DFT results

The (010) surface of WMoGe2Si2 (Amm2) (9.3 Å film) was studied in revPBE (remark: doubtful: it includes the strain energy of another functional's geometry), where its surface energy σ equals 1.75 J/m2.

Within DFT-PBEsol, a (11-20)-oriented surface of Bi2Mg2Ca (P-3m1) (slab thickness = 9.5 Å) is found to have a surface energy σ of 0.60 J/m2.

An indium atom occupying a chromium lattice site (In(Cr)) in CrMo3N4 (P-3m1) (1 out of 4) was studied in optB88-vdW, where its density of states within about 0.4 eV of the Fermi energy equals 0.474 states/eV per atom.

Within DFT-r2SCAN, a (100)-oriented surface of TaTiSi2 (Immm) (slab thickness = 8.9 Å) is found to have a work function φ of 4.06 eV.

Within MACE-MPA-0 (machine-learned potential), a cadmium atom occupying an aluminum lattice site (Cd(Al)) in Al4CuPt (I422) (1 out of 16) is found to have a substitutional energy of 0.70 eV.

Within DFT (LDA), a neutral vacant chromium site (Va(Cr)) in CrTi3N4 (P4/mmm) (32 atoms per supercell) is found to have a density of states within about 0.4 eV of the Fermi energy of 0.432 states/eV per atom, a spin polarization around the Fermi energy of 12.81 %, a net spin magnetic moment per cell of 2.183 μB and a largest local magnetic moment (spin contribution) of 1.679 μB.

A (11-20)-oriented surface of Al2O3 (R3m) (slab thickness = 9.1 Å) was studied in DFT (LDA), where its ionization potential equals 7.06 eV.

Within DFT-r2SCAN, the (100) surface of Sn2SSe (Pmn21) (4.1 Å film) is found to have an ionization potential of 5.03 eV.